Computed values

We ran PBEsol on HSE06 geometries on Ag on Ge's site in diamond-cubic Ge [Fd-3m] (at the measured lattice, charge -2, spin 1/2, about Cs symmetry, nucleus: Ge with 4 Ge at 2.44 to 2.46 Å, 2.44 Å from the atom with the most spin, mean of 2 alike) (remark: probably depends on the cell's size; sensitive to the k-mesh; the isotropic part lacks core polarization) and found that its isotropic hyperfine coupling A_iso of the ⁷³Ge nucleus is -6.08 MHz and its uniaxial part (A∥ − A_iso)/2 of the Ge-73 hyperfine tensor is -1.28 MHz. When the (F_{O}–Y_{Ge}) defect complex in alpha-quartz GeO₂ (charge +1, spin 1/2, about C1 symmetry, nucleus: Ge with 4 O at 1.71 to 1.77 Å, 4.03 Å from the atom with the most spin) is calculated with HSE06 hybrid DFT (remark: the isotropic part lacks core polarization), the isotropic hyperfine coupling A_iso of the ⁷³Ge nucleus is 0.85 MHz and the uniaxial part (A∥ − A_iso)/2 of the Ge-73 hyperfine tensor is -0.06 MHz. We ran HSE06 hybrid DFT on the (Ga_{Si}–Hᵢ) defect complex in zinc blende SiGe (an ordered alloy, charge -1, spin 1/2, about Cs symmetry, nucleus: Ge with 4 Si at 2.39 to 2.40 Å, 5.8 Å from the atom with the most spin, mean of 2 alike) (remark: this charge is never the stable one; probably depends on the cell's size; the isotropic part lacks core polarization) and found that its isotropic hyperfine coupling A_iso of the ⁷³Ge nucleus is -17.7 MHz and its uniaxial part (A∥ − A_iso)/2 of the Ge-73 hyperfine tensor is -0.25 MHz. When the (Ca_{Al}–Ge_{Al}) defect complex in Al1 N1 (charge -1, spin 1/2, about C1 symmetry, nucleus: Ge with 4 N at 1.88 to 2.01 Å, part of the defect and with the most spin) is calculated with DD-PBE0 on HSE06 geometries (remark: this charge is never the stable one; the isotropic part lacks core polarization), the isotropic hyperfine coupling A_iso of the ⁷³Ge nucleus is -479 MHz and the uniaxial part (A∥ − A_iso)/2 of the Ge-73 hyperfine tensor is -10.1 MHz.